{"compound": "calcite-type NiCO₃", "method": "r²SCAN+U", "C11 [GPa]": 311, "C12 [GPa]": 107, "C13 [GPa]": 87.5, "C33 [GPa]": 178, "C44 [GPa]": 67.2, "C14 [GPa]": 22.5}
{"compound": "Cu3V2F12·12H2O", "space_group": "P-1", "method": "r²SCAN+U", "C11 [GPa]": 55.1, "C12 [GPa]": 30.7, "C13 [GPa]": 18.3, "C22 [GPa]": 79.3, "C23 [GPa]": 23.7, "C33 [GPa]": 52.4}